According to r2SCAN on HSE06 geometries, vanadium substituting for B in c-boron nitride (charge 0, spin 1, about Td symmetry, nucleus: B with 4 N at 1.52 to 1.58 Å, 2.61 Å from the atom with the most spin, mean of 12 alike) has a nuclear quadrupole coupling constant of ¹¹B of 0.35 MHz and a spin-up minus spin-down electron count in the atom's Voronoi cell of 0.011 electrons.